Computed values

r2SCAN with semicore states predicts that an O atom (bonded to 2 In, 1 Ga and 1 Zn at 1.95 to 2.34 Å) in amorphous InGaZnO_x (In/Ga/Zn molar ratio 2/3/1) (quenched, defect-free, sample ID 7) (remark: such values missed their lab check; a learned potential made the glass) has a quadrupole coupling C_Q of ¹⁷O of 2.79 MHz.

HISS gives a near-interface C dangling bond backed by three Si, Al₂O₃ on 4H-SiC(0001) (0.9 Å into the 4H-SiC from interface 2, the C face, (000-1), of 4H-SiC against Al2O3, total charge 0, reaction: C-H + H′2 → C-H′ + HH′) (remark: one path at one site in one model; more than one step, with one saddle converged; the same calculation in HSE06 missed its lab check) a forward barrier of 1.72 eV and a reverse barrier of 1.74 eV.

r2SCAN ΔSCF on HSE06 geometries gives a Si atom (bonded to 4 O at 1.61 to 1.62 Å; 2.6 Å from the defect's centre; 2.7 Å into the amorphous SiO2 from the Si/SiO2 interface at the channel's lower face) at an O vacancy (charge 0; 2.5 Å into the amorphous SiO2 from the Si/SiO2 interface at the channel's lower face) in a stack of film of HfO₂ on SiO₂-covered Si(001) (remark: atoms' shifts narrowly missed their lab check; one small model of the interface; atoms move off their sites; the frozen core made Si's shifts 12% too large in test molecules; includes this model's interface dipole) a core-level Si 2p binding-energy shift (relative to the mean line inside the Si without the defect) of 4.05 eV.

PBEsol on HSE06 geometries predicts that a Ga vacancy defect paired with Ga-site In in alpha-GaN (charge -1, spin 1, about Cs symmetry, nucleus: Ga with 4 N at 1.92 to 1.95 Å, 1.93 Å from the atom with the most spin, mean of 2 alike) has a net spin on the atom (in its Voronoi cell) of 0.001 electrons.

PW6B95-D3(BJ)//ωB97X-D3(BJ) predicts that the reactant complex of the gas-phase abstraction Al(N(CH3)2)3 + H → Al(CH3NCH2)(N(CH3)2)2 + H2 (doublet) (remark: not checked against measurements) has an enthalpy at 298 K relative to the separated reactants of -114.1 kJ/mol.

r2SCAN+rVV10 gives the reaction N-TaCl4* + N2H4 → N-TaCl3(NHNH2)* + HCl (co-reactant's ligand exchange; following N-H* + TaCl5 → N-TaCl4* + HCl; the grafted Ta is bonded to one N of the surface; one surface proton has also moved) on β-Si3N4(0001) with 6.0 NH2 and 6.0 NH per nm² (1.50 nm² cell) (remark: other bonds change too) a length of the new Ta-N bond in the product of 1.96 Å.

LAK on r2SCAN geometries gives Ge (Fd-3m) with V on 1.56% of the Ge sites (6.8×10²⁰ cm⁻³) (periodic array of neutral dopants, at the undoped r2SCAN lattice, no spin-orbit coupling, conduction band edge taken at L) (remark: not checked against measurements) a magnetic moment per dopant of 2.37 μB, a magnetic moment on V of 2.08 μB and a magnetic moment on V's neighbors of -0.17 μB.

DFT-PBEsol gives the band of the C-C stretch of CH3 bonded to C (2 modes per cell) at the reacting site before the step ZnEt* → Zn* + Et* (earlier: ZnEt2 dissociates at its bond to Et) on clean Ru(0001) (1.0 nm² surface cell) a mean length of the stretching bonds of 1.527 Å.

r2SCAN with semicore states predicts that a Ga atom (bonded to 4 O at 1.81 to 1.93 Å) in amorphous InGaZnO_x (In/Ga/Zn molar ratio 2/1/1) (quenched, defect-free, sample ID 8) (remark: such values missed their lab check; a learned potential made the glass) has a quadrupole coupling C_Q of ⁷¹Ga of 19.4 MHz.

G₀W₀@r2SCAN + r2SCAN relaxation energies predicts that Hf-site Be in ordered Hf₀.₅Zr₀.₅O₂ (Cmmm, No. 65) (remark: the host's gap may be too narrow; the carriers probably lie mostly on the host's atoms; not converged with the cell's size; not checked against measurements) has a transition level above valence band (+2/+1) of 1.38 eV.

RPBE gives a single W adatom on Ag(100) (remark: the same calculation in r2SCAN+rVV10 missed its lab check on metal adatoms) an adsorption energy from the free atom (negative if bound) of -2.184 eV.

rev-vdW-DF2 gives IrF₆ adsorbed on silicon-terminated IrSi(011) (lattice axes b < a < c) with a precoverage of 7.6 Si per nm² (supercell area of 1.57 nm²) (remark: this method missed its lab check on clean surfaces; the surface itself rearranges; an adsorbed state may be short-lived; it may split as it lands) an adsorption energy (negative if bound) of -5.89 eV.

harmonic transition-state theory on rev-vdW-DF2 gives the reaction MoH2Cp2* → MoH2(cyclo[CCHCHCHCH])(Cp)* + H* on Mo(321) precovered with 1.8 (Cp) per nm² (supercell area of 1.67 nm²) (remark: this method missed its lab check on clean surfaces' barriers; an adsorbate's ring lies on the surface, and has nearly left its metal; an adsorbed state may be short-lived; it may split as it lands; may be too fast, as any rise to the separated fragments isn't counted) a log10 of the forward rate constant in s⁻¹ (200 °C) of 7.1, a log10 of the forward rate constant in s⁻¹ (300 °C) of 8.0 and a log10 of the forward rate constant in s⁻¹ (400 °C) of 8.6.

DFT-r2SCAN predicts that Ir on B's site in ZrB2 (P6/mmm) (rich limits set by the pure elements or spontaneous vacancies, ignoring other compounds) (remark: not checked against measurements; may not be converged with the cell's size) has a solution energy (Zr-rich, Ir from bulk Ir) of 2.76 eV and a solution energy (B-rich, Ir from bulk Ir) of 4.36 eV.

RPBE//r2SCAN+rVV10 predicts that the etch step *ZrBr + HBr(g) → *ZrBr-Br + H (on 1 O), where Br is shared with Zr (HBr splitting its H-Br bond; once the site has reacted with 1 HBr) on unmodified (1̄11) face of monoclinic-phase ZrO₂ (1.33 nm² supercell) (remark: not checked against measurements; a barrierless path may exist; a higher saddle may lie on the way; the saddle covers only a later part of the step) has an activation barrier (from an intermediate) of 0.57 eV and a transition-state energy (relative to the separated reactants) of 0.01 eV.

PBEsol ΔSCF on r2SCAN geometries gives Pt on Mg's site in MgO (Fm-3m) (charge -2, atom: Mg with 4 O at 1.98 to 2.17 Å and 1 Pt at 2.34 Å, 2.3 Å from the defect) (remark: such values missed their lab check, which had only other elements; the frozen core may make Mg's shifts 10 to 20% too large) a core-level Mg 2p binding-energy shift (relative to the perfect crystal) of -1.22 eV.